According to HSE06, RbAg<sub>3</sub>SeS (C2/m) has a calculated E<sub>gap</sub> of 0.9 eV.

According to r2SCAN, K3Bi2PaO9 (P-3m1) has an occupation n_6d per Pa atom of 1.7, a centre of gravity of the occupied Pa 6d states with respect to the top of the valence band of -2.74 eV, an occupation n_5f per Pa atom of 1.6, a centre of gravity of the occupied Pa 5f states with respect to the top of the valence band of -1.70 eV, an occupation n_2p per O atom of 4.9 and a centre of gravity of the occupied O 2p states with respect to the top of the valence band of -1.64 eV.

At the r2SCAN level, full-Heusler Co<sub>2</sub>MnAl shows a volume scaling exponent of the magnetic moment of 0.68 and a bulk modulus (K) of 195 GPa.

At the r2SCAN level, EuFeOSe (P4/nmm) shows a magnetic moment at the Eu site of 6.18 Bohr magnetons, a magnetic moment at the Fe site of -3.17 Bohr magnetons, a magnetic moment at the O site of -0.10 Bohr magnetons and a magnetic moment at the Se site of -0.13 Bohr magnetons.

At the r2SCAN level, potassium strontium vanadate (P2<sub>1</sub>2<sub>1</sub>2<sub>1</sub>) shows a distance between the nearest vanadium and oxygen atoms of 1.70 Å, a distance between the nearest strontium and oxygen atoms of 2.51 Å and a distance between the nearest potassium and oxygen atoms of 2.59 Å.

According to r2SCAN, Na6Mg(SO4)4 (P21/c) has a m<sub>e</sub>* (11° from [100]) of 0.53 m₀ and an electron mass transverse to that direction of 0.54 m₀.

At the r2SCAN level, Zr<sub>6</sub>PtBi<sub>2</sub> (P-62m) shows a real part of the dielectric function at 633 nm of 0.56 and an imaginary part of the relative permittivity at 633 nm of 22.

According to r²SCAN+rVV10, C<sub>14</sub>H<sub>16</sub>N<sub>2</sub>O<sub>5</sub>S (P-1) has a mean net atomic charge of C from Bader analysis of 0.45 e, a mean net atomic charge of H from Bader analysis of 0.14 e, a mean net atomic charge of O from Bader analysis of -1.21 e, a mean net atomic charge of N from Bader analysis of -1.32 e and a mean net atomic charge of S from Bader analysis of 0.15 e.

At the r²SCAN+rVV10 level, KCrP<sub>2</sub>Se<sub>2</sub>S<sub>5</sub> (C2) shows a mean atomic volume of 24 A^3/atom.

According to r²SCAN+rVV10, K<sub>2</sub>YSbSe<sub>4</sub> (P2/m) has a distance between the nearest yttrium and selenium atoms of 2.88 Å, a distance between the nearest antimony and selenium atoms of 2.89 Å and a distance between the nearest potassium and selenium atoms of 3.26 Å.

According to r2SCAN, Ca2CoGa4Ge2 (I4/mmm) (remark: metallic, and in good metals electrons carry most of the heat) has a B/G of 1.74, a longitudinal speed of sound of 4.77 km s⁻¹, a shear wave velocity of 2.73 km s⁻¹, a Debye-averaged speed of sound of 3.03 km s⁻¹, a T<sub>D</sub> of 338 K and a minimum lattice thermal conductivity of 0.80 W m-1 K-1.

According to r2SCAN, SrIrPdGaSn (P4/nmm) has a mean atomic volume of 21 A^3/atom.

According to r2SCAN, ScNi6Si6 (P6/mmm) has an ω<sub>p</sub> of 3.23 eV, a r.m.s. Fermi speed of 4.01 ×10⁵ m/s, an electrical resistivity times electron MFP of 20.7 ×10⁻¹⁶ Ω m², a minimum plasma frequency of 2.79 eV, a maximum plasma energy ħω_p of 3.95 eV and a ρλ along the most favorable axis of 16.2 ×10⁻¹⁶ Ω m².

At the r2SCAN level, Pd<sub>8</sub>GeTe<sub>2</sub> (C2/m) shows a ρλ along the worst axis of 31.6 ×10⁻¹⁶ Ω m².

At the r²SCAN+U level, Mn<sub>3</sub>O<sub>2</sub>F<sub>4</sub> (P2<sub>1</sub>/c) shows a magnetic moment at the O site of -0.08 Bohr magnetons.

At the r2SCAN level, Pd4Ga3Si (R3) shows a distance between the nearest palladium and silicon atoms of 2.44 Å and a distance between the nearest palladium and gallium atoms of 2.55 Å.